{"formula": "β-Ga2O3", "sg": "C2/m", "case": "N on O's site next to Zr on Ga's site, in its lowest form at each charge", "xc": "DD-r2SCAN", "remark": "the pair may not be bound; its two charges lie on unlike sites or axes; not checked against measurements", "(1+/0) donor level above the valence band [eV]": 2.53, "∂(ε(+1/0) − E_VBM)/∂P [meV/GPa]": 3, "pressure coefficient of EC − ε(+1/0) [meV/GPa]": 41}
{"formula": "ZrHfO4", "sg": "P2_1, #4", "case": "rhenium-on-hafnium substitution, alloy with ordered site occupancies", "xc": "hybrid DFT (HSE06)", "remark": "spin-orbit coupling matters here, and is left out; less sure for a partly filled d or f shell; the host's gap may be too narrow", "(0/1−) acceptor level above the valence band [eV]": 4.36, "(0/1−) acceptor level below the conduction band [eV]": 1.38, "(1−/3−) transition level above the valence band [eV]": 4.78, "(1−/3−) transition level below the conduction band [eV]": 0.95}
{"formula": "α-quartz SiO2", "sg": "P3_221, #154", "case": "phosphorus–oxygen complex (P_Si–O_i), net magnetization 0 μB (q = +1), 1 μB (q = 0), metastable geometry for q = 0", "xc": "HISS", "remark": "this method missed its lab check", "(1+/0) donor level above the valence band [eV]": 3.47, "(1+/0) donor level below the conduction band [eV]": 5.51}
{"formula": "Si-I", "case": "carbon–iron complex (C_Si–Fe_i), net magnetization 3 μB (q = +1), 2 μB (q = 0), metastable geometry for q = +1", "xc": "hybrid DFT (HSE06)", "remark": "the pair isn't bound at some charges", "(1+/0) donor level above the valence band [eV]": 0.73, "(1+/0) donor level below the conduction band [eV]": 0.41}
{"formula": "MgZnSe2", "sg": "P-4m2", "case": "Ga on Mg's site, an ordered alloy", "xc": "DD-RSH-CAM", "remark": "a lower state may be missing; this method missed its lab check", "(1+/1−) transition level above the valence band [eV]": 3.41, "(1+/1−) transition level below the conduction band [eV]": 0.34}
{"formula": "free-standing 2H-MoS2 monolayer with Sc at the S site", "xc": "r2SCAN+rVV10", "remark": "such values missed their lab check", "(1+/0) donor level above the valence band [eV]": 0.31, "(1+/0) donor level below the conduction band [eV]": 1.46, "charge-state transition energy E(+1/0) on the absolute vacuum scale [eV]": -5.85, "(0/1−) acceptor level above the valence band [eV]": 1.45, "(0/1−) acceptor level below the conduction band [eV]": 0.32, "charge-state transition energy E(0/-1) on the absolute vacuum scale [eV]": -4.71}
{"formula": "zinc-blende CdTe", "sg": "F-43m", "case": "Zr on Cd's site", "xc": "G0W0 from r2SCAN + r2SCAN+rVV10 relaxation energies", "remark": "spin-orbit coupling matters here, and is left out; less sure for a partly filled d or f shell; not converged with the cell's size; not checked against measurements", "(2+/1+) double donor level above the valence band [eV]": 1.16}
{"formula": "wurtzite GaN", "sg": "P63mc", "case": "P on N's site next to interstitial Ga, net spin 1 μB at charge +2 and 0 μB at charge +1", "xc": "DFT (r2SCAN)", "remark": "one charge is never the lowest (negative U); this method missed its lab check", "(2+/1+) double donor level above the valence band [eV]": 1.34, "(2+/1+) double donor level below the conduction band [eV]": 1.02}
{"formula": "zinc-blende InP", "sg": "F-43m, #216", "case": "tantalum-on-indium substitution, total magnetization (μB): 0 for q = +2, 1 for q = +1", "xc": "hybrid DFT (HSE06)", "(2+/1+) double donor level above the valence band [eV]": 0.55, "(2+/1+) double donor level below the conduction band [eV]": 0.80}
{"formula": "free-standing 2H-WSe2 monolayer with Zn at the Se site", "xc": "rev-vdW-DF2", "remark": "such values missed their lab check", "(1−/2−) double acceptor level above the valence band [eV]": 2.16, "(1−/2−) double acceptor level below the conduction band [eV]": -0.56, "charge-state transition energy E(-1/-2) on the absolute vacuum scale [eV]": -3.15}
{"formula": "bixbyite In2O3", "case": "carbon-on-oxygen substitution, net magnetization 1 μB (q = +5), 0 μB (q = +4), metastable geometry for q = +4", "xc": "DFT (r2SCAN)", "remark": "it has rearranged away from the named sites; one charge is never the lowest (negative U); the same atoms are lower as another defect; an unsure charge correction; this method missed its lab check", "(5+/4+) transition level above the valence band [eV]": 0.67, "(5+/4+) transition level below the conduction band [eV]": 1.00}
{"formula": "InAl7N8", "sg": "Cm", "case": "interstitial Mn, an ordered alloy", "xc": "r2SCAN with HSE06 band edges", "remark": "a lower state may be missing; less sure for a partly filled d or f shell; an unsure finite-size correction; the host's gap may be too narrow", "(3+/2+) triple donor level above the valence band [eV]": 0.69, "(3+/2+) triple donor level below the conduction band [eV]": 3.84}
{"formula": "rhombohedral BaTiO3", "sg": "R3m", "case": "Zn on Ti's site", "xc": "r2SCAN with HSE06 band edges", "remark": "the host's gap is unsure; the carriers probably lie mostly on the host's atoms", "(0/2−) transition level above the valence band [eV]": 0.70, "(0/2−) transition level below the conduction band [eV]": 3.26}
{"formula": "one additional Ir atom in an H-free amorphous SiOC network with 9% C", "case": "averaged over the lowest-energy site in each cell", "xc": "r2SCAN+rVV10 on r2SCAN geometries", "remark": "not checked against measurements; the glass is a bond-switching model", "(3+/2+) triple donor level above the valence band [eV]": 0.08, "(2+/1+) double donor level above the valence band [eV]": 0.54, "(1+/0) donor level above the valence band [eV]": 2.56, "(0/1−) acceptor level above the valence band [eV]": 2.82}
{"formula": "interstitial Ti in amorphous HfO2", "case": "averaged over the lowest-energy site in each cell", "xc": "r2SCAN+rVV10 on r2SCAN geometries", "remark": "not checked against measurements; a learned potential made the glass; an electronic state is unsure; charge or spin leaves the guest in some cells", "(2+/1+) double donor level above the valence band [eV]": 3.23, "(1+/0) donor level above the valence band [eV]": 3.71}
{"formula": "cubic AlGa3P4", "sg": "P-43m, #215", "case": "platinum-on-aluminum substitution, alloy with ordered site occupancies", "xc": "DD-RSH-CAM", "remark": "spin-orbit coupling matters here, and is left out; less sure for a partly filled d or f shell; a charge may not be stable", "(2−/3−) triple acceptor level above the valence band [eV]": 2.30, "(2−/3−) triple acceptor level below the conduction band [eV]": 0.07}